| compound | symmetry | method | hole Fröhlich coupling constant | polaron binding energy for holes [meV] | polaron-renormalized hole effective mass [m_0] | averaged LO-phonon energy E$_{LO}$ [meV] |
|---|---|---|---|---|---|---|
| VCu$_{2}$AgSe$_{4}$ | P-42m | r²SCAN | 0.214 | 4.4 | 0.76 | 21 |